Crystal & Case & Method & Remark & Change in atomic-sphere s occupancy Δns (same atom, with the defect minus without) \\
\hline
amorphous oxide with a metal composition of In:Ga:Zn = 1:4:1 & In atom (with a share of the trapped electrons; neighbours O at 2.10, 2.14, 2.25, 2.34 and 2.59 Å; nearest metal Ga at 2.91 Å; 1.86 Å from the defect) at an O vacancy with one H 2.6 Å away (charge -1; as H on metal; the missing O was bonded to 1 In and 2 Ga; the metals nearest to the vacant site are Ga at 1.4 Å, In at 1.9 Å, Ga at 2.1 Å, Zn at 3.1 Å and Ga at 3.4 Å) & r2SCAN meta-GGA & a learned potential made the glass; metals trap two of the electrons, and in HSE06 such forms are almost never as stable as charge +1 & 0.05 \\
amorphous oxide with a metal composition of In:Ga:Zn = 2:1:3 & In atom (with a share of the trapped electrons; neighbours O at 2.16, 2.26, 2.33, 2.40 and 2.42 Å; nearest metal Zn at 2.77 Å; 3.04 Å from the defect) at interstitial H (charge -1; as a hydroxyl; nearest metals Zn at 2.2 Å, In at 2.4 Å, In at 2.6 Å, Zn at 2.7 Å and Zn at 2.8 Å) & r2SCAN meta-GGA & a learned potential made the glass; it may ionize in a larger cell; metals trap two of the electrons, and in HSE06 such forms are almost never as stable as charge +1 & 0.11 \\
a-In2O3 & In atom (with a share of the trapped electrons; neighbours O at 2.14, 2.18, 2.19 and 2.24 Å; nearest metal In at 3.04 Å; 4.88 Å from the defect) at interstitial H (charge -1; as a hydroxyl; nearest metals In at 2.3 Å, In at 2.7 Å, In at 2.7 Å, In at 2.8 Å and In at 3.1 Å) & r2SCAN meta-GGA & a learned potential made the glass; it may ionize in a larger cell; metals trap two of the electrons, and in HSE06 such forms are almost never as stable as charge +1; includes a lasting rearrangement of the glass & 0.10 \\
non-crystalline In-Ga oxide of metal composition In:Ga = 3:1 & In atom (with a share of the trapped electrons; neighbours O at 2.06, 2.13, 2.23 and 2.27 Å; nearest metal In at 2.71 Å; 2.03 Å from the defect) at an O vacancy with one H 3.7 Å away (charge -1; as H on metal; the missing O was bonded to 2 In and 1 Ga; the metals nearest to the vacant site are In at 2.0 Å, In at 2.0 Å, In at 3.4 Å, In at 3.4 Å and In at 3.5 Å) & r2SCAN meta-GGA & a learned potential made the glass; metals trap two of the electrons, and in HSE06 such forms are almost never as stable as charge +1 & 0.07 \\
non-crystalline In-Zn oxide of metal composition In:Zn = 5:1 & In atom (with a share of the trapped electrons; neighbours O at 2.13, 2.19 and 2.36 Å; nearest metal Zn at 2.66 Å; 3.1 Å from the defect) at interstitial H (charge -1; as a hydroxyl; nearest metals Zn at 2.3 Å, Zn at 2.6 Å, In at 2.7 Å, In at 2.7 Å and In at 3.0 Å) & r2SCAN meta-GGA & a learned potential made the glass; it may ionize in a larger cell; metals trap two of the electrons, and in HSE06 such forms are almost never as stable as charge +1; includes a lasting rearrangement of the glass & 0.24 \\
non-crystalline In-Zn oxide of metal composition In:Zn = 1:1 & Zn atom (with a share of the trapped electrons; neighbours O at 1.89, 2.02 and 2.09 Å; nearest metal In at 2.63 Å; 2.06 Å from the defect) at an O vacancy with one H 2.0 Å away (charge -1; as H on metal; the missing O was bonded to 1 In and 3 Zn; the metals nearest to the vacant site are In at 1.6 Å, Zn at 1.9 Å, Zn at 2.1 Å, Zn at 2.6 Å and Zn at 3.3 Å) & r2SCAN meta-GGA & a learned potential made the glass; it may ionize in a larger cell; metals trap two of the electrons, and in HSE06 such forms are almost never as stable as charge +1 & 0.07 \\
amorphous InGaZnO4 of low density (5.53 g/cm³) & In atom (with a share of the trapped electrons; neighbours O at 2.12, 2.14, 2.15 and 2.22 Å; nearest metal In at 2.81 Å; 2.49 Å from the defect) at an O vacancy holding one H (charge -1; as H on metal; the missing O was bonded to 3 In and 1 Zn; nearest metals Zn at 2.1 Å, In at 2.3 Å, In at 2.5 Å, In at 2.5 Å and In at 2.8 Å) & r2SCAN meta-GGA & a learned potential made the glass; it may ionize in a larger cell; metals trap two of the electrons, and in HSE06 such forms are almost never as stable as charge +1 & 0.09 \\
amorphous oxide with a metal composition of In:Ga:Zn = 3:1:1 & Ga atom (with a share of the trapped electrons; neighbours O at 1.87, 1.87 and 1.93 Å; nearest metal In at 2.65 Å; 3.41 Å from the defect) at interstitial H (charge -1; as a hydroxyl; nearest metals Ga at 2.4 Å, In at 2.5 Å, In at 2.6 Å, Ga at 2.9 Å and In at 3.1 Å) & r2SCAN meta-GGA & a learned potential made the glass; it may ionize in a larger cell; metals trap two of the electrons, and in HSE06 such forms are almost never as stable as charge +1; includes a lasting rearrangement of the glass & 0.08 \\
amorphous In-Zn oxide (In:Zn = 1:5) & In atom (with a share of the trapped electrons; neighbours O at 2.13, 2.22, 2.29 and 2.34 Å; nearest metal Zn at 2.55 Å; 1.93 Å from the defect) at an O vacancy with one H 4.0 Å away (charge -1; as H on metal; the missing O was bonded to 4 Zn; the metals nearest to the vacant site are In at 1.9 Å, Zn at 2.0 Å, Zn at 2.0 Å, Zn at 2.0 Å and In at 3.2 Å) & r2SCAN meta-GGA & a learned potential made the glass; it may ionize in a larger cell; metals trap two of the electrons, and in HSE06 such forms are almost never as stable as charge +1 & 0.15 \\
non-crystalline Ga-Zn oxide of metal composition Ga:Zn = 5:1 & Ga atom (with a share of the trapped electrons; neighbours O at 1.84, 1.90 and 1.91 Å; nearest metal Ga at 2.44 Å; 4.29 Å from the defect) at interstitial H (charge -1; as a hydroxyl; nearest metals Ga at 2.2 Å, Zn at 2.5 Å, Ga at 2.5 Å, Ga at 2.7 Å and Ga at 3.1 Å) & r2SCAN meta-GGA & a learned potential made the glass; metals trap two of the electrons; includes a lasting rearrangement of the glass & 0.11 \\
non-crystalline In-Ga oxide of metal composition In:Ga = 2:1 & In atom (with a share of the trapped electrons; neighbours O at 2.16, 2.18, 2.25, 2.39 and 2.46 Å; nearest metal In at 2.81 Å; 3.01 Å from the defect) at interstitial H (charge -1; as a hydroxyl; nearest metals Ga at 2.4 Å, In at 2.5 Å, In at 2.6 Å, In at 2.6 Å and In at 2.9 Å) & r2SCAN meta-GGA & a learned potential made the glass; it may ionize in a larger cell; metals trap two of the electrons, and in HSE06 such forms are almost never as stable as charge +1 & 0.07 \\
amorphous oxide with a metal composition of In:Ga:Zn = 1:3:6 & In atom (with a share of the trapped electrons; neighbours O at 2.18, 2.18, 2.28 and 2.34 Å; nearest metal In at 3.16 Å; 2.04 Å from the defect) at an O vacancy (charge 0; the missing O was bonded to 3 In and 1 Zn; nearest metals In at 2.0 Å, Zn at 2.4 Å, In at 2.5 Å, In at 2.5 Å and In at 3.0 Å) & r2SCAN meta-GGA & a learned potential made the glass; it may ionize in a larger cell & 0.18 \\
amorphous oxide with a metal composition of In:Ga:Zn = 1:1:4 & In atom (with a share of the trapped electrons; neighbours O at 2.04, 2.10 and 2.16 Å; nearest metal In at 2.77 Å; 2.69 Å from the defect) at interstitial H (charge -1; as a hydroxyl; nearest metals Zn at 2.5 Å, Zn at 2.5 Å, In at 2.7 Å, Zn at 2.7 Å and Zn at 2.8 Å) & r2SCAN meta-GGA & a learned potential made the glass; metals trap two of the electrons, and in HSE06 such forms are almost never as stable as charge +1; includes a lasting rearrangement of the glass & 0.14 \\
amorphous oxide with a metal composition of In:Ga:Zn = 10:1:1 & In atom (with a share of the trapped electrons; neighbours O at 2.11, 2.12 and 2.14 Å; H at 2.25 Å; nearest metal In at 2.87 Å; 1.47 Å from the defect) at an O vacancy with one H 2.3 Å away (charge -1; as H on metal; the missing O was bonded to 3 In; the metals nearest to the vacant site are In at 1.5 Å, In at 1.9 Å, In at 2.3 Å, In at 3.1 Å and In at 3.5 Å) & r2SCAN meta-GGA & a learned potential made the glass; it may ionize in a larger cell; metals trap two of the electrons, and in HSE06 such forms are almost never as stable as charge +1 & 0.09 \\
non-crystalline In-Zn oxide of metal composition In:Zn = 2:1 & In atom (with a share of the trapped electrons; neighbours O at 2.08, 2.22, 2.36 and 2.56 Å; nearest metal Zn at 3.11 Å; 2.16 Å from the defect) at interstitial H (charge -1; as a hydroxyl; nearest metals In at 2.2 Å, In at 2.5 Å, Zn at 2.5 Å, In at 2.9 Å and Zn at 3.2 Å) & r2SCAN meta-GGA & a learned potential made the glass; it may ionize in a larger cell; metals trap two of the electrons, and in HSE06 such forms are almost never as stable as charge +1 & 0.23 \\
amorphous oxide with a metal composition of In:Ga:Zn = 2:1:1 & Ga atom (with a share of the trapped electrons; neighbours O at 1.89, 1.94 and 2.01 Å; nearest metal Zn at 2.47 Å; 1.8 Å from the defect) at an O vacancy holding one H (charge -1; as H on metal; the missing O was bonded to 1 In, 1 Ga and 1 Zn; nearest metals Zn at 1.5 Å, Ga at 1.8 Å, In at 2.0 Å, Ga at 2.7 Å and Zn at 3.5 Å) & r2SCAN meta-GGA & a learned potential made the glass; the structure isn't a minimum in HSE06; it may ionize in a larger cell; metals trap two of the electrons, and in HSE06 such forms are almost never as stable as charge +1 & 0.13 \\